Calculated properties

## AuSn (P4/mmm), (110) surface, 19.5 Å film
r²SCAN results
mean nearest-neighbour distance: 2.968 Å
extent of the slab's atomic coordinates along the surface normal: 17.80 Å
shortest nearest-neighbor distance: 2.913 Å

## AgBS₂(0 0 1) (P2₁, #4), 14.2 Å film
PBEsol results
electron affinity (EA): 4.3 eV

## ordered Sc₂SiTe₀.₇₅Se₀.₂₅ (R3̄m, #166)
PBEsol results
C44: 61.05 GPa
maximum zone-centre phonon frequency ω_max of the modelled cell: 336.6 cm-1
alloy formation enthalpy from the R3̄m parent compounds Sc₂SiTe and Sc₂SiSe: 12.53 meV/atom
Poisson's ratio νH in the Hill approximation: 0.270
vL (polycrystal): 5.399 km s⁻¹
shear sound speed (polycrystalline): 3.033 km s⁻¹

## CuAgAl₂O₄ (P2/m, #10)
PBEsol results
calculated band gap: 1.6 eV

## V₃Cr (P4/mmm, #123), substitutional Fe on the Cr site, 1 in 8
MACE-MPA-0 (machine-learned potential) results
substitution energy E_sub: -0.3 eV

## Pb₃SSe₂(0 1 0) (P2₁/m, #11), 4.3 Å film
r²SCAN results
electron affinity (EA): 3.0 eV

## CaTiPbO₅ (P1̄, #2)
MACE-MPA-0+D3(BJ) (machine-learned potential) results
V/N: 13 Å³/atom

## Ta₂MoPd (P4/mmm, #123), substitutional W on the Mo site, 1 in 8
PBEsol results
substitution energy E_sub: 0.2 eV